First-principles data

compound & space group & system & method & remark & highest Γ-point phonon frequency [cm^-1] \\
\hline
GaAl5N6 & P31m & +2% biaxial strain in the (11-20) plane & PBE & without LO-TO splitting & 685 \\
Pb$_{2}$TiHfO$_{6}$ & P4/mmm & - & MACE-MPA-0 (machine-learned potential) & without LO-TO splitting & 718 \\